{"formula": "methylated silica glass (SiCOH) with three Si atoms for every two methyl groups (simulation cell Si27C18O45H54)", "case": "one triplet O2 molecule, lowest-energy interstitial site of one cell, centre 2.36 Å from the nearest pristine host atom, shortest contact with the host O···H 2.52 Å, static configuration", "xc": "r²SCAN+rVV10", "remark": "the glass is a bond-switching model; the search can miss sites where the gas takes an electron or reacts", "q_Bader(molecule) [e]": -0.02, "spin moment on the molecule normalized to the free-molecule value": 0.99, "molecular bond length [Å]": 1.223, "Δr_max of the host atoms [Å]": 2.32, "energy cost of deforming the glass [eV]": 0.06}
{"formula": "low-density a-SiO2", "case": "one CH4 molecule, at the saddle point of the hop through one cell's limiting aperture, a ring window of 9 Si and 9 O atoms, centered 2.6 Å from the closest atom of the undeformed glass, nearest contact H–O 2.38 Å", "xc": "r²SCAN+rVV10", "remark": "the glass is a bond-switching model", "q_Bader(molecule) [e]": 0.01, "maximum intramolecular bond length d_max [Å]": 1.089, "Δr_max of the host atoms [Å]": 0.33, "energy cost of deforming the glass [eV]": 0.15}